Computed values

Q: What does TM give for a 2D slab of Bi2Po3 (double layer, interlayer rotation 180°, Po–Po eclipsed across the interface)?
A: The calculated band gap is 0.25 eV.

Task: estimate the MACE-MPA-0 (machine-learned potential) result for Al4NiPt (space group Pmmn, orthorhombic) (2/2 superlattice).
Answer: volume per atom 16.4 Å^3/atom